Simulation summary

Crystal	Symmetry	Case	Theory	Remark	Result
Ti-Rh-Al compound TiRh2Al5	P2/m	-	MACE-MPA-0 (machine-learned potential)	-	lowest zone-center optical phonon frequency (negative if imaginary) 27.66 cm-1
Ga3Al4BN8	P3m1	-	rMS-RPBEl	-	theoretical direct band gap 2.953 eV
W-Mo-Ni compound W2MoNi	Fm-3m	in the Ti2MoNi lattice	DFT (PBEsol)	-	theoretical band gap Eg 0.0 eV
Cd2Pt6Si	C2/m	-	DFT (PBEsol)	doubtful	electronic density of states near the Fermi level (within about 0.2 eV) 0.449 states/eV per atom